Computed values

| Crystal | Case | Theory | Remark | Reaction energy (from the separated reactants to the separated products) [eV] |
|---|---|---|---|---|
| Ge(111), with one H on each top Ge atom | etch step (*Ge)GeHCl2 + H(g) → *Ge• + GeH2Cl2(g) (H• breaking the last Ge-Ge back bond), 1.25 nm² cell | HSE06-D3(BJ)//r2SCAN+rVV10 | not checked against measurements; its electronic state is in doubt | -0.32 |